Computed values

Calculations on a single C adatom on Ta(110) with r2SCAN+rVV10 yield a distance to the nearest Ta atom (at its lowest site) of 2.06 Å, a height above the clean surface's outermost atom (at its lowest site) of 0.32 Å, a Bader charge (at its lowest site) of -1.86 e and a magnitude of its Hirshfeld spin moment (at its lowest site) of 0.00 μB.
With rev-vdW-DF2, we obtain for a single Ge adatom on bare θ-TaN(0001), ending in Ta a distance to the nearest Ta atom (at its lowest site) of 2.66 Å, a height above the clean surface's outermost atom (at its lowest site) of 2.05 Å, a Bader charge (at its lowest site) of -0.53 e and a magnitude of its Hirshfeld spin moment (at its lowest site) of 0.00 μB.